Computed values

1. wurtzite MgTe, Mg-site Hf, 1-in-18 replacement: DFT-PBEsol (remark: doubtful: the moment doesn't fit the electron count, so bands are partly filled on this k-mesh) total spin magnetic moment of the cell 1.793 μB, highest spin magnetic moment among all atomic sites 0.898 μB
2. Ti5Ge3 in P63/mcm, Co substituting for Ge, 1 in 12: r2SCAN+rVV10 substitution energy E_sub 2.06 eV
3. Cs2BaI4 in No. 12, (100) surface plane, thickness t = 13.4 Å: DFT (r2SCAN) conduction band minimum below the vacuum level 1.55 eV
4. Ni2PtF8 in No. 12: HLE16 (remark: not the ground state) net spin moment 0.36 μ_B/atom
5. PdCo2Ge2 in No. 127: DFT (r2SCAN) unit cell dimension a 6.825 angstrom, lattice constant c 2.718 angstrom, volumetric mass density 9.694 g/cm^3, ⟨dNN⟩ 2.440 angstrom, smallest interatomic separation 2.406 angstrom
6. YSiO in R-3m, neutral O vacancy, 24-atom cell, from the pure elements: DFT (r2SCAN) formation energy E_f 6.49 eV
7. UHg2 in No. 191: PBEsol+SOC (remark: doubtful: differences from other cells or methods may come from unequal k-meshes, smearings or other settings) electronic DOS in a window of about ±0.2 eV centered on the Fermi energy 1.596 states/eV per atom, highest spin magnetic moment among all atomic sites 2.657 μB, maximum on-site orbital magnetic moment (absolute value) 1.739 μB
8. NbGaF6 in No. 225, (001) surface plane, thickness t = 13.4 Å: DFT (LDA) ionisation energy 7.59 eV
9. BaMg2Au2 in I4/mmm: DFT (r2SCAN) electronic DOS in a window of about ±0.4 eV centered on the Fermi energy 0.480 states/eV per atom
10. AgCu8In3 in P3m1, neutral Cu vacancy (site 2 of 4), 36-atom cell: hybrid DFT (HSE06) electronic DOS in a window of about ±0.4 eV centered on the Fermi energy 0.253 states/eV per atom
11. Ti2Ni2GeSi in No. 26, (010) surface plane, thickness t = 21.1 Å: r2SCAN-L (remark: doubtful: it includes the strain energy of another functional's geometry) surface energy γ 2.26 J m-2
12. YPt6B2 in No. 191, neutral Y vacancy, 54-atom cell, chemical potentials of the pure elements: DFT (r2SCAN) formation energy E_f 5.57 eV
13. Sc4Rh7Ge6 in No. 229: r2SCAN+SOC electronic DOS in a window of about ±0.4 eV centered on the Fermi energy 0.411 states/eV per atom
14. BaAuZn2Ge in No. 107, Au-site Ag, 1-in-5 replacement: DFT (r2SCAN) unit cell dimension a 4.446 angstrom, lattice constant c 11.16 angstrom, ⟨dNN⟩ (dopant site, 5-fold coordination) 2.704 angstrom, relative change in mean atomic volume 0.226 %
15. MnCu2Al Heusler alloy, (110) surface plane, thickness t = 4.1 Å: DFT-PBEsol surface energy γ 1.76 J m-2
16. Rb3SbF6 in R3, Zn substituting for Sb, 1 in 4: AM05 (remark: doubtful) total spin magnetic moment of the cell 0.000 μB, highest spin magnetic moment among all atomic sites 0.000 μB
17. Ta5Mo4Pt in P4/mmm, (101) surface, 9.5 Å film: DFT-PBEsol computed energy band gap 0.00 eV
18. FeRh2Al8 in No. 71, (001) surface plane, thickness t = 5.3 Å: hybrid DFT (HSE06) (remark: not the ground state) electronic DOS in a window of about ±0.2 eV centered on the Fermi energy 0.317 states/eV per atom, highest spin magnetic moment among all atomic sites 2.357 μB
19. FrAlGe in No. 129: DFT-PBEsol elastic tensor component C33 8.27 GPa, elastic tensor component C44 10.17 GPa, Poisson's ratio (Hill) 0.139, polycrystalline longitudinal elastic wave velocity vl 2.204 km s⁻¹, shear sound speed (polycrystalline) 1.427 km s⁻¹, ΘD (elastic) 149.3 K
20. ScAl2B3N6 in No. 157: DFT-PBEsol electron effective mass m* 0.82 mₑ
21. MgVO3 in Cmcm, Na substituting for Mg, 1 in 6: mBEEF (remark: doubtful: it includes the strain energy of another functional's geometry) substitution energy E_sub 2.22 eV
22. Co2WSi2 in I4/mmm, Mo substituting for W, 1 in 5: hybrid DFT (HSE06) electronic DOS in a window of about ±0.4 eV centered on the Fermi energy 0.412 states/eV per atom
23. MnGaAl2 in No. 139, (100) surface plane, thickness t = 5.6 Å: DFT-PBEsol (remark: doubtful: two programs disagree under PBEsol) DOS spin polarization near EF -15.84 %
24. VCr in No. 65, (010) surface plane, thickness t = 8.3 Å: mBEEF (remark: doubtful: the cell isn't fully relaxed) work function φ 4.91 eV